Simulation summary

Q: What does ωB97X-D3(BJ) give for gaseous WCl5(PMe3)⁻ (triplet, anion of: pentachloro(trimethylphosphine)tungsten)?
A: The ZPE is 3.319 eV.

Q: What does ωB97X-D3(BJ) give for gaseous Mo(EtCp)(CO)2(NO)⁺ (doublet, cation of: dicarbonyl(ethylcyclopentadienyl)(nitrosyl)molybdenum)?
A: The ZPE is 4.547 eV.

Q: What does ωB97X-D3(BJ) give for gaseous TiCp2⁺ (doublet, cation of: bis(cyclopentadienyl)titanium)?
A: The ZPE is 4.654 eV.

Task: estimate the ωB97X-D3(BJ) result for gaseous SiCl3(OPh)⁺ (doublet, cation of: trichloro(phenoxy)silane).
Answer: ZPE 2.766 eV

Task: estimate the ωB97X-D3(BJ) result for gaseous BH2Ph⁺ (doublet, cation of: phenylborane).
Answer: ZPE 2.984 eV

Task: estimate the ωB97X-D3(BJ) result for gaseous SiFCl⁺ (doublet, cation of: chlorofluorosilylene).
Answer: ZPE 0.118 eV

Task: estimate the ωB97X-D3(BJ) result for gaseous LaCp3 (name: tris(cyclopentadienyl)lanthanum).
Answer: ZPE 6.878 eV

Task: estimate the ωB97X-D3(BJ) result for gaseous SnEt2Cl (name: chlorodiethyltin).
Answer: ZPE 3.582 eV

Q: What does ωB97X-D3(BJ) give for gaseous Si(iPr)3⁺ (singlet, cation of: triisopropylsilicon)?
A: The ZPE is 7.725 eV.

Task: estimate the ωB97X-D3(BJ) result for gaseous NbH3⁻ (quartet, anion of: niobium trihydride).
Answer: ZPE 0.357 eV

Q: What does ωB97X-D3(BJ) give for gaseous InCl(OEt)⁺ (singlet, cation of: chloro(ethoxo)indium) (remark: the ion is at best metastable)?
A: The ZPE is 1.942 eV.

Task: estimate the ωB97X-D3(BJ) result for gaseous ZnMe(dmae)⁺ (doublet, rearranged, cation of: (2-dimethylaminoethoxo)(methyl)zinc).
Answer: ZPE 4.881 eV

Q: What does ωB97X-D3(BJ) give for gaseous MoCl4(PMe3)⁻ (quartet, anion of: tetrachloro(trimethylphosphine)molybdenum)?
A: The ZPE is 3.278 eV.

Q: What does ωB97X-D3(BJ) give for gaseous NiF(acac)⁺ (doublet, cation of: (acetylacetonato)fluoronickel) (remark: a ground state's spin is unsure)?
A: The ZPE is 3.085 eV.

Q: What does ωB97X-D3(BJ) give for gaseous Ge(OH)(dmap) (name: (1-dimethylamino-2-propoxo)(hydroxo)germanium)?
A: The ZPE is 5.127 eV.

Task: estimate the ωB97X-D3(BJ) result for gaseous MoF3Cl2⁻ (triplet, anion of: dichlorotrifluoromolybdenum).
Answer: ZPE 0.235 eV, harmonic frequency of the softest vibrational mode 108 1/cm and highest normal-mode frequency (harmonic) 682 1/cm